Simulation summary

| Formula | Symmetry | System | Functional | Remark | Defect formation energy at mid-gap [eV] | Favored charge state for the Fermi level at the gap center [e] |
|---|---|---|---|---|---|---|
| alpha-diarsenic triselenide | - | point defect Na_As, Wyckoff site 4e with 3 Se neighbors at an average distance of 2.42 Å, chemical potentials set to those of the pure elements | rev-vdW-DF2 with HSE06 band edges | not converged with the cell's size; not checked against measurements | -0.61 | 0.00 |
| hafnium(IV) oxide | #29 | point defect P_i, Δμ_i = 0 for all elements, relative to the elemental phases | rev-vdW-DF2 with HSE06 band edges | a lower state may be missing; not checked against measurements | 5.24 | 3 |